First-principles data

ordered Zr₀.₅Ti₀.₅Si(1 0 0) surface [Pmn2₁], film thickness 5.6 Å by DFT (LDA) (remark: doubtful: it includes the strain energy of another functional's geometry) → surface energy γ 2.17 J/m^2
ordered GaAs₀.₈Sb₀.₂(0 1 0) surface [Cm], film thickness 4.1 Å by PET-OMAD-S+D3(BJ) (machine-learned potential) → surface energy γ 0.77 J/m^2
Be₃MgO₄(0 1 0) surface [Cm], film thickness 5.7 Å by DFT-PBE → surface energy γ 0.83 J/m^2
CGeSi₂(11-20) surface [P3m1], film thickness 5.2 Å by DFT-PBEsol (remark: doubtful: it includes the strain energy of another functional's geometry) → surface energy γ 0.73 J/m^2
Li₂O₃Si(1 1 0) surface [Cmc2₁], film thickness 13.7 Å by rigid-ion Morse (force field) → surface energy γ 1.83 J/m^2
AlBP2 [C2/m], (100) surface, 11.8 Å film by DFT-PBE → surface energy γ 0.71 J/m^2
Hf₂S(10-10) surface [P6₃/mmc], film thickness 11.7 Å by PET-OMAD-S (machine-learned potential) → surface energy γ 1.97 J/m^2
AlCoFe₂(1 1 0) surface [P4/mmm], film thickness 5.7 Å by EAM (force field) → surface energy γ 1.56 J/m^2
AgAl₂Co(1 1 0) surface [P4mm], film thickness 9.0 Å by DFT-PBEsol → surface energy γ 1.25 J/m^2
Al₂InO₆Sc(0 1 0) surface [P2₁/c], film thickness 7.7 Å by DFT-PBE → surface energy γ 0.98 J/m^2
ordered Ta₀.₄Nb₀.₆N(0 1 0) surface [Amm2], film thickness 7.4 Å by DFT-PBE → surface energy γ 3.04 J/m^2
ordered Ga₀.₄Al₀.₆P₀.₄As₀.₆(0 1 0) surface [Cm], film thickness 5.9 Å by PET-OMat-S (machine-learned potential) → surface energy γ 0.75 J/m^2